Simulation summary

crystal	space group	theory	shear modulus (Hill average) [GPa]	Young's modulus (Hill average) [GPa]	energy of mixing from InP and GaP in the F-43m structure [meV/atom]	Poisson's ratio (Hill average)	longitudinal speed of sound in a polycrystal [km/s]	transverse speed of sound in a polycrystal [km/s]
CuAu-ordered InGaP2	P-4m2	PBE	39.20	98.40	25.16	0.255	5.237	3.003